formula	system	theory	remark	result
reaction HI* + Br* → HBr* + I* on Mo(110) precovered with 6.2 I per nm²	1.12 nm² cell	harmonic transition-state theory on r²SCAN+rVV10//rev-vdW-DF2	the same calculation in rev-vdW-DF2 missed its lab check on clean surfaces' barriers; only an estimate, as no saddle converged	log10 of the forward rate constant in site⁻¹ s⁻¹ at 200 °C and unit coverages -6.0; log10 of the forward rate constant in site⁻¹ s⁻¹ at 300 °C and unit coverages -2.7; log10 of the forward rate constant in site⁻¹ s⁻¹ at 400 °C and unit coverages -0.5; log10 of the reverse rate constant in s⁻¹ at 300 °C, per site at unit coverages -2.8
decomposition of adsorbed CHC(O)O to adsorbed CO₂ and adsorbed CH on the Ru(10-11) surface	-	harmonic transition-state theory on RPBE//rev-vdW-DF2	-	log10 of the forward rate constant in s⁻¹ at 200 °C 5.2; log10 of the forward rate constant in s⁻¹ at 300 °C 6.5; log10 of the forward rate constant in s⁻¹ at 400 °C 7.5; log10 of the reverse rate constant in s⁻¹ at 300 °C, per site at unit coverages -0.1